The (Cuᵢ + Sc_{Hf}) complex in baddeleyite-type HfO₂ (charge +1, spin 1/2, about C1 symmetry, nucleus: O with 1 Cu at 1.90 Å, 2 Hf at 2.10 to 2.17 Å and 1 Sc at 2.22 Å, 1.9 Å from the atom with the most spin) was studied in r²SCAN on HSE06 geometries, where its ¹⁷O NQCC equals -3.67 MHz and its Voronoi spin population of the atom equals 0.106 electrons. Within RPBE//rev-vdW-DF2, H2O adsorbed on Ru(0001) precovered with 1.3 dmbd per nm² (1.59 nm² cell, dmbd: 2,3-dimethylbutadiene) (remark: the same calculation in rev-vdW-DF2 missed its lab check on clean surfaces; the clean surface's cell may differ in width) is found to have a change in adsorption energy relative to the clean surface (positive = weaker binding) of 0.03 eV. Within HISS, the (Fᵢ + C_{Si}) complex in alpha-quartz SiO₂ (total spin moment of 0 μB in the +1 charge state and 1 μB in the 0 charge state) (remark: the same atoms are lower as another defect; it has rearranged away from the named sites) is found to have a configuration coordinate displacement ΔQ for the +1/0 transition of 11.75 amu^½ Å and a peak atomic displacement for the +1/0 charge-state pair of 1.52 Å. the reaction Al(N(CH3)2)2(Me-amd)* → Al(N(CH3)2)(Me-amd)* + N(CH3)2* on Al/Cu-terminated η2-CuAl(001) (axes b < c < a) (Me-amd: N,N'-dimethylacetamidinate) was studied in r²SCAN+rVV10//rev-vdW-DF2 (remark: this method puts whole depositions too far uphill), where its reaction energy with each species adsorbed separately equals 0.31 eV. the aqueous cleavage of the Ti-O bond of TiF3-OTi(OH)3 (a cluster model of TiO2) by OH⁻ (3 further explicit waters, etchant at 1 mol/L, hydrolysis) was studied in ωB97M-V/SMD//B3LYP-D4 (remark: this method missed its lab check; no saddle was found, so a constrained structure stands in for it; includes the metal's uptake of water; the metal may hold too few waters; forms with a further bridge, which can be much lower, were left out), where its transition-state electronic energy for Ti–O bond cleavage relative to separated reactants equals -154.4 kJ/mol. Within r²SCAN+rVV10, the etch step (*Ge)GeH2F + H2O(g) → *GeH + GeH2F(OH)(g) (H2O breaking the last Ge-Ge back bond) on H-terminated Ge(111) (one H per surface Ge atom) (1.25 nm² supercell) (remark: its k-points omit Γ, so the gap may be too wide) is found to have a computed energy gap Eg of the thin slab with its surface states prior to the reaction of 1.49 eV, a computed thin-slab bandgap (transition state, surface states included) of 1.47 eV and a computed gap between the highest occupied and lowest unoccupied levels of the thin slab, surface states included, after the step and loss of any gaseous product of 1.49 eV. Within HSE06 on r²SCAN geometries, an O atom (bonded to 4 In at 2.14 to 2.28 Å) in amorphous In2O3 (defect-free, quenched sample 7) (remark: such values missed their lab check; a learned potential made the glass) is found to have a ¹⁷O QCC (C_Q) of 2.03 MHz. Within CCSD(T)//ωB97X-D3(BJ), gaseous Te(OiPr)2 (name: diisopropoxotellurium) (remark: not checked against measurements) is found to have a vertical IE of 7.99 eV, an adiabatic ionization energy of 7.65 eV, an electron affinity (adiabatic) of 1.14 eV and an anion vertical electron detachment energy (VEDE) of 2.79 eV. The (V_{O} + C_{O}) complex in β-Ga₂O₃ [C2/m] (first O site 3-coordinate by Ga, mean 1.91 Å, second O site 4-coordinate by Ga, mean 2.01 Å, spin-only moments 1 μB (charge -1) and 0 μB (charge -2), charge -2 in a higher-lying local minimum) was studied in DD-r²SCAN (remark: one charge is never the lowest (negative U); such values missed their lab check), where its optical ionization energy (vertical) for electron detrapping from charge -2 equals 1.96 eV. Within ωB97M-V//ωB97X-D3(BJ), the gas-phase dissociative ionization e⁻ + VCp(OH) → VCp⁺ + OH + 2 e⁻ (remark: not checked against measurements) is found to have a thermochemical threshold Eth(0 K) of 11.01 eV. thermally activated atomic layer deposition of NiAl on the Al termination of NiAl(100) by alternating exposure to Ni(N,N,N',N'-tetramethylethylenediamine)Cl₂ and then Al(C₂H₅)₃ (doses: 10 Pa for 2 s then 100 Pa for 10 s, with 5 s purges, tmeda: tetramethylethylenediamine) was studied in a mean-field microkinetic model on RPBE//rev-vdW-DF2 (worse than guessing on published processes) (remark: this model missed its lab check; growth from the precursor alone may be false; the precursor already loosens a ligand as it lands; the model has no sink for the precursor's carbon, so any that stays limits growth; the precursor may be bound too weakly, as this method favours another spin; self-limited growth; the amount may depend on the film's assumed reach), where its net number of Al atoms deposited per unit area per cycle at 200 °C equals 21 atoms/nm² and its net number of Ni atoms deposited per unit area per cycle at 200 °C equals 16 atoms/nm². an O vacancy with added 2 H near the interface of Al-doped HfO2/SiO2 on Si(001) (0.5 Å into the amorphous SiO2 from interface 2, the first interface of SiO2 with HfO2) was studied in TASK (remark: one site in one model; shallow levels aren't counted), where its most stable charge state over the full Si bandgap equals 0.00 e. Within r²SCAN+rVV10, titanium-doped HfO₂ in the polar Pca2_1 phase, Ti on 6.25% of cation sites (Hf₃₀Ti₂O₆₄ SQS (one configuration), (001) film strained biaxially by +2%, collective polarization reversal, anions crossing the cation planes, Pbcm-mediated) is found to have a transition-state volume per cation of 32.66 Å^3 and a computed energy band gap (at the transition state) of 3.16 eV. An As_{Al} center in α-Al₂O₃ (total spin moment of 0 μB in the 0 charge state and 1 μB in the -1 charge state) was studied in r²SCAN (remark: such barriers missed their lab check, and real ones can be far lower), where its electron capture barrier Eb (classical, CCD, initial charge state q = 0) equals 0.02 eV and its ΔEb for e⁻ capture (Marcus), initial charge state 0 equals 0.01 eV. Within PBEsol at r²SCAN's lattice, the (Si_{C} + Si_{C}) complex in 4H-SiC (4H polytype, charge 0, Cs symmetry, local vibrational mode: the 3rd highest of 5, in a phonon gap) (remark: its lab check passed, but had no case like this) is found to have a wave number within the harmonic approximation of 650 1/cm. An In atom (bonded to 5 O; 3.98 Å from the defect) at interstitial H (charge -1; as H on metal; nearest metals Zn at 1.9 Å, Ga at 2.0 Å, In at 2.1 Å, In at 3.1 Å and In at 3.1 Å) in amorphous In-Ga-Zn-O (In:Ga:Zn = 10:1:1) was studied in r²SCAN (remark: not checked against measurements; a learned potential made the glass; usually not the lowest form at this charge; without the cell's charged background, about 0.2 eV higher per unit of positive charge; with the core hole its sign may differ), where its In 1s XPS binding energy shift (initial-state approximation) referenced to the mean of all In sites in the defect-free film equals -0.14 eV and its defect-induced initial-state shift in the In 1s binding energy of the same atom equals -0.10 eV. Within TASK, interstitial H near the interface of SiO2 on relaxed Si0.25Ge0.75(001) (2.8 Å into the amorphous SiO2 from interface 2, bonded to 1 Ge at charge +1, bonded to 1 H at charge -1) (remark: one site in one model; shallow levels aren't counted; the defect moves or rebonds away from this site) is found to have a thermodynamically stable charge state for EF at the Si₀.₂₅Ge₀.₇₅ valence band maximum of 0.00 e and a lowest-energy charge state with the Fermi level at the Si₀.₂₅Ge₀.₇₅ CBM of -1 e. The reaction NH3(g) → NH2* + H* (dissociative adsorption; NH2 goes to the Ga atom and H to the N atom) at two bonded surface atoms (bare Ga and bare N) on clean (10-10)-oriented GaN with a lone silicon atom in the closest of the like top-layer sites not bonded to the reaction site (surface cell area 1.32 nm²) was studied in r²SCAN+rVV10, where its Bader charge of reacting Ga (TS) equals 1.68 e and its Bader charge of reacting H (TS) equals 0.50 e. Within LAK on r²SCAN geometries, an In atom (bonded to 7 O; 3.80 Å from the defect) at interstitial H (charge -1; as H on metal; nearest metals Zn at 1.8 Å, In at 1.8 Å, Zn at 3.2 Å, Ga at 3.4 Å and Ga at 3.7 Å) in amorphous In-Ga-Zn-O (In:Ga:Zn = 4:1:1) (remark: such values missed their lab check, which had only other elements; a learned potential made the glass; usually not the lowest form at this charge; includes a lasting rearrangement of the glass) is found to have a ¹¹⁵In NMR quadrupolar coupling parameter C_Q of -243 MHz. A C atom (in C6H12NSi2; bonded to 3 H and Si; C-Si 1.87 Å; one of 2 alike) of reacted SiMe3(NHSiMe3) (split into C6H12NSi2 (on Ti) and 7 × H (on Ti)) on pristine titanium (0001) substrate (adsorbed at an areal density of 0.84/nm²) was studied in PBEsol ΔSCF on r²SCAN+rVV10 geometries (remark: its lab check passed, but had no case like this; other products may be lower; the hole is probably overscreened in this small cell; a charge-transfer final state, so the main line may lie higher), where its C 1s binding energy (referenced to the Fermi level, calibrated to one measured line) equals 284.44 eV. An O atom (neighbours Zn at 1.97 Å (which has 3 O), Zn at 1.97 Å (4 O), In at 2.21 Å (6 O), Zn at 2.23 Å (5 O); 3.24 Å from the defect) at an O vacancy with one H 2.1 Å away (charge 0; as H on metal; the missing O was bonded to 4 Zn; the metals nearest to the vacant site are Zn at 1.9 Å, Zn at 2.0 Å, Zn at 2.1 Å, Zn at 2.4 Å and Zn at 2.7 Å) in amorphous InZnO_x (In/Zn = 1/5) was studied in LAK on r²SCAN geometries (remark: a learned potential made the glass; it may ionize in a larger cell; this form is never the stable one in HSE06), where its local s spin magnetization inside the PAW sphere equals 0.004 electrons and its p contribution to the atom's net spin in its projector augmented-wave (PAW) sphere equals 0.033 electrons. the reaction hfac* + H2O2* → Hhfac* + OOH* on Cu(111) (Hhfac: hexafluoroacetylacetone (enol), hfac: hexafluoroacetylacetonate) was studied in harmonic transition-state theory on r²SCAN+rVV10//rev-vdW-DF2 (remark: the same calculation in rev-vdW-DF2 missed its lab check on barriers; a lower minimum lies just before the saddle), where its log10 of the forward rate constant in site⁻¹ s⁻¹ at 200 °C and unit coverages equals 9.7, its log10 of the forward rate constant in site⁻¹ s⁻¹ at 300 °C and unit coverages equals 10.0 and its log10 of the forward rate constant in site⁻¹ s⁻¹ at 400 °C and unit coverages equals 10.3. Within LAK on r²SCAN geometries, an O atom (bonded to 2 Ga and 1 Zn; 3.59 Å from the defect) at interstitial H (charge -1; as a hydroxyl; nearest metals Zn at 2.6 Å, Zn at 2.7 Å, In at 3.0 Å, Ga at 3.5 Å and In at 3.8 Å) in a-InGaZnO₄ at a low density of 4.75 g/cm³ (remark: such values missed their lab check; a learned potential made the glass; the structure isn't a minimum in HSE06; metals trap two of the electrons, and in HSE06 such forms are almost never as stable as charge +1; includes a lasting rearrangement of the glass) is found to have a ¹⁷O QCC (C_Q) of 5.18 MHz. gaseous Sn(OH)(OiPr) (name: hydroxo(isopropoxo)tin) was studied in binary-encounter-Bethe (BEB) theory on G0W0 levels//ωB97X-D3(BJ) (remark: not checked against measurements), where its total electron-impact ionization cross section at 10 eV equals 0.0520 Å², its total electron-impact ionization cross section at 12 eV equals 0.630 Å², its total electron-impact ionization cross section at 15 eV equals 2.36 Å², its total electron-impact ionization cross section at 20 eV equals 6.04 Å², its total electron-impact ionization cross section at 30 eV equals 11.3 Å² and its total electron-impact ionization cross section at 50 eV equals 15.6 Å². A Cr_{V} center in V₂AlC (vanadium aluminum carbide) [P6₃/mmc] was studied in PBEsol on r²SCAN geometries, where its magnetic moment on the Cr atom equals 0 μ_B. the gas-phase ligand exchange Mo(CH2CHCH2)4 + Al(CH3)3 → Mo(CH2CHCH2)3(CH3) + Al(CH2CHCH2)(CH3)2 was studied in ωB97X-D3(BJ), where its newly formed Mo–C bond distance in product 1 equals 2.15 Å, its Mayer bond order of the new Mo-C bond in the first product equals 1.09, its Hirshfeld charge q(Mo) in the first product equals 0.54 e, its new Al–C bond length in the second product equals 2.00 Å, its Mayer's bond order for the new aluminum-carbon bond in the second-listed product equals 1.48 and its Al Hirshfeld charge (product 2) equals 0.49 e. A H_{O} center in ZrO₂ (zirconium oxide) [P4₂/nmc] was studied in r²SCAN with HSE06 band edges (remark: the host's gap may be too narrow; this method missed its lab check), where its (1+/3+) defect level above the top of the valence band equals 3.18 eV and its (1+/3+) defect level below the bottom of the conduction band equals 2.53 eV. Within RPBE ΔSCF on r²SCAN+rVV10 geometries, an O atom (bonded to C and Si) of intact adsorbed SiPh(OMe)3 on pristine molybdenum (110) substrate (adsorbed at an areal density of 0.65/nm²) (remark: its lab check passed, but had no case like this; the hole is probably overscreened in this small cell; a charge-transfer final state, so the main line may lie higher) is found to have an O 1s binding energy (referenced to the Fermi level, calibrated to one measured line) of 533.11 eV. Within HSE06 on r²SCAN geometries, a Zn atom (bonded to 4 O; 3.59 Å from the defect) at interstitial H (charge -1; as a hydroxyl; nearest metals Zn at 2.3 Å, Zn at 2.4 Å, In at 2.8 Å, Zn at 3.0 Å and In at 3.0 Å) in amorphous InZnO_x (In/Zn = 1/2) (remark: such values missed their lab check; a learned potential made the glass; it may ionize in a larger cell; metals trap two of the electrons, and in HSE06 such forms are almost never as stable as charge +1) is found to have a zinc-67 quadrupolar coupling C_Q of 8.6 MHz. Within PBEsol, Mo on W's site next to P on Se's site in 2H-WSe2 [P63/mmc] (2H polytype, at the measured lattice, charge -1, Cs symmetry, local vibrational mode: the 3rd highest of 4) is found to have a wave number within the harmonic approximation of 330 1/cm. Within r²SCAN+rVV10//rev-vdW-DF2, C₂H₆ adsorbed on Al/Cu-terminated θ-CuAl₂(101) (remark: the same calculation in rev-vdW-DF2 missed its lab check) is found to have a chemisorption or physisorption energy (negative if bound) of -0.20 eV and a formation energy relative to CH₄(g) and H₂(g) of 0.60 eV. Within r²SCAN, an O atom (bonded to 1 In, 1 Ga and 2 Zn; 3.32 Å from the defect) at interstitial H (charge +1; as a hydroxyl; nearest metals In at 2.6 Å, Zn at 2.7 Å, In at 2.8 Å, Zn at 2.9 Å and In at 3.0 Å) in amorphous In-Ga-Zn oxide (In:Ga:Zn = 1:2:1) (remark: not checked against measurements; a learned potential made the glass; without the cell's charged background, about 0.2 eV higher per unit of positive charge; with the core hole its sign may differ) is found to have an O 1s XPS binding energy shift (initial-state approximation) referenced to the mean of all O sites in the defect-free film of 0.56 eV and a defect-induced initial-state shift in the O 1s binding energy of the same atom of 0.12 eV.